crystal & symmetry & method & formation energy [eV per atom] \\
\hline
Zr2Pd9Zn & P4/mmm, tetragonal & r²SCAN & -0.70 \\
SrPS4 & P-1, triclinic & r2SCAN+rVV10 & -1.06 \\